Calculated properties

Task: estimate the transition-state theory on optB88-vdW//r²SCAN+rVV10 result for the reaction Hf(NEtMe)4 → C12H31HfN4* + H* (by C-H scission; Hf(NEtMe)4 = tetrakis(ethylmethylamido)hafnium) at a full inhibitor layer of trimethoxy(propyl)silane (bound by Si(nPr)(OMe)3 → SiC5H13O2* + CH2O* + ½ H2; 2.0 per nm²) on clean tungsten (110) surface (1.48 nm² supercell, gas pressure 10 Pa) (remark: not checked against measurements; an unconfirmed saddle; the inhibitors move aside, over an unknown barrier; with estimated vibrations).
Answer: Arrhenius activation energy of the reaction from the adsorbed state (250 °C) 1.32 eV, log10 of the rate constant of the reaction from the adsorbed state in s⁻¹ (250 °C) -3.3 and log10 of the reaction probability per collision (250 °C) -12.7

Task: estimate the RPBE result for P substituting for Ti at the coincidence interface of C54 TiSi2(001) with Ti-terminated TiN(111) (one solute atom per 1.38 nm², matched at 7:19 surface cells, rotated by 4.2°, TiN strained by -3.1% and -3.6%, with a the shortest axis and c the longest) (remark: not checked against measurements; an idealized interface, with no sites tried inside the TiN; the host has moments that may be an artifact; the interface was relaxed in a higher electronic state).
Answer: segregation energy from a substitutional site in bulk TiSi2 (negative if bound) (most stable site) -3.30 eV

Task: estimate the transition-state theory on HSE06-D3(BJ)//r²SCAN+rVV10 result for the reaction MoCl5 → MoCl4* + Cl* at a full inhibitor layer of acetic acid (bound by AcOH + OH* → C2H3O2* + H2O; 5.4 per nm²) on amorphous Al2O3 film surface with an areal OH density of 7.2/nm² (1.11 nm² supercell, gas pressure 10 Pa) (remark: not checked against measurements; from a constrained structure, not a true saddle; one patch of a glass that a learned potential made; the reference layer relaxed to a lower form; the slab has a lower form; with estimated vibrations).
Answer: log10 of the rate constant of the reaction from the adsorbed state in s⁻¹ (400 °C) -14.7

Q: What does r²SCAN+rVV10//rev-vdW-DF2 give for the elementary step CO_ads → C_ads + O_ads at the Al-terminated RuAl(100) surface (remark: not checked against measurements)?
A: The reaction energy (each species adsorbed separately) is -0.29 eV.

Task: estimate the r²SCAN+rVV10 result for the reaction MoOF4 → MoOF3* + F* on amorphous HfO2 film surface with an areal OH density of 6.7/nm² (cell footprint 1.19 nm²) (remark: one patch of a glass that a learned potential made; other bonds change too).
Answer: Mo-O distance at the transition state (a bond that the reaction forms) 1.82 Å, F-Hf distance at the transition state (a bond that the reaction forms) 1.98 Å, Mo-F distance at the transition state (a bond that the reaction breaks) 3.33 Å and lower bound on the transition state's imaginary frequency 67 cm-1

Task: estimate the PBEsol + Landauer transport result for the Σ3 (77-5)/(-1 -1 11)[1-10] asymmetric tilt grain boundary in fcc Al (remark: the same calculation in r2SCAN missed its lab check).
Answer: specific resistance 0.219 fΩ m², mean electron reflection probability (incident from the (77-5) grain) 23.1 %, mean electron reflection probability (incident from the (-1 -1 11) grain) 26.4 % and Landauer conductance per area 1.131 ×10¹⁵ S/m²

Q: What does optB88-vdW//r²SCAN+rVV10 give for the reaction [C2H3O2]* + Ru(acac)2(CO)2 → [C2H3O2]Ru(acac)2(CO)* + CO (Ru(acac)2(CO)2 = bis(acetylacetonato)dicarbonylruthenium) at a full inhibitor layer of acetic acid (bound by AcOH + OH* → C2H3O2* + H2O; 3.4 per nm²), less one molecule per cell, on amorphous SiO2 film surface with an areal OH density of 4.1/nm² (cell footprint 1.45 nm²) (remark: not checked against measurements; one patch of a glass that a learned potential made; the separated products may be too high; the slab has a lower form)?
A: The reaction energy (from the separated reactants to the separated products) is 0.26 eV.

Q: What does scalar-relativistic Hartree-Fock give for the Ar + Sc system (two neutral atoms in free space) (lowest-lying state found, measured from the free-atom dissociation limit) (remark: not checked against measurements)?
A: The interaction energy (0.2 Å apart) is 7396.0 eV, the interaction energy (0.25 Å apart) is 4774.2 eV, the interaction energy (0.3 Å apart) is 3172.5 eV, the interaction energy (0.35 Å apart) is 2172.8 eV, the interaction energy (0.4 Å apart) is 1546.7 eV and the interaction energy (0.45 Å apart) is 1138.5 eV.

Task: estimate the r²SCAN result for a Zn atom (neighbours O at 1.94, 1.95, 1.96 and 1.97 Å; nearest metal Ga at 2.95 Å; 5.21 Å from the defect) at an O vacancy holding one H (charge 0; as H on metal; the missing O was bonded to 1 Ga and 3 Zn; nearest metals Ga at 2.0 Å, Zn at 2.0 Å, Zn at 2.3 Å, Zn at 2.6 Å and Ga at 3.5 Å) in amorphous Ga-Zn oxide (Ga:Zn = 1:2) (remark: not checked against measurements; a learned potential made the glass; the isotropic part lacks core polarization; this form is never the stable one in HSE06).
Answer: isotropic ⁶⁷Zn hyperfine coupling 21.4 MHz, principal ⁶⁷Zn hyperfine value (smallest in size) 20.2 MHz, principal ⁶⁷Zn hyperfine value (middle in size) 20.4 MHz and principal ⁶⁷Zn hyperfine value (largest in size) 23.6 MHz

Task: estimate the optB88-vdW//rev-vdW-DF2 result for SiH3OC(CH3)(CHC(CH3)(O))* → SiH3* + acac* on Mo(111) (acac: acetylacetonate) (remark: the same calculation in rev-vdW-DF2 missed its lab check; it probably has a faster way to split; only an estimate, as no saddle converged).
Answer: energy of the transition state relative to the gas-phase reactant -3.58 eV

Q: What does rev-vdW-DF2//r²SCAN+rVV10 give for InMe3 adsorbed on Si(111), with one Cl on each top Si atom (coverage 0.87 per nm², reacted: split into InC2H6Cl (with Cl from the surface, unbound) and CH3 (on Si), 1 In-C bond opened) (remark: not checked against measurements; other products may be lower)?
A: The reactive adsorption energy from the gas (negative if exothermic) is -1.42 eV.

Q: What does a collision-limit estimate on ωB97M(2)//PBE0-D3(BJ) give for the gas-phase reaction Sn(iBu)Cl3 → SnCl3 + iBu (remark: not checked against measurements)?
A: The log10 of an upper bound on the high-pressure rate constant in s⁻¹ (200 °C) is -12.1, the log10 of an upper bound on the high-pressure rate constant in s⁻¹ (300 °C) is -6.4 and the log10 of an upper bound on the high-pressure rate constant in s⁻¹ (400 °C) is -2.5.

Task: estimate the r²SCAN+rVV10 result for RuO4 adsorbed on clean iridium (111) surface (cell footprint 1.02 nm²) (remark: a lower, reacted state exists).
Answer: change in the cell's dipole moment on adsorption (positive if its positive end points outward) -0.26 e Å, change in work function on adsorption 0.46 eV, zero-point correction to the adsorption energy 0.01 eV and harmonic entropy of adsorption (250 °C, 1 bar) -180 J/(mol K)

Q: What does PBE0-D3(BJ)//ωB97X-D3(BJ) give for the reaction AlH(NH2)2(g) + e⁻ → Al(NH2)2⁺(g) + H(g) + 2e⁻ (remark: not checked against measurements)?
A: The thermochemical threshold energy at 0 K is 10.23 eV.

Task: estimate the HSE06 result for Re on Si's site in zinc-blende SiGe in F-43m (an ordered alloy, net spin 1 μB at charge 0 and 0 μB at charge -1) (remark: from an extrapolated curve; such barriers missed their lab check, and real ones can be far lower).
Answer: classical capture barrier from the configuration-coordinate curves (hole capture at charge -1) 0.98 eV

Task: estimate the CCSD(T)//ωB97X-D3(BJ) result for the SO2(OH) + F⁺ + 2e⁻ channel in the electron ionization of gas-phase FSO3H (parent molecule: fluorosulfonic acid) (remark: not checked against measurements).
Answer: thermochemical threshold energy at 0 K 21.90 eV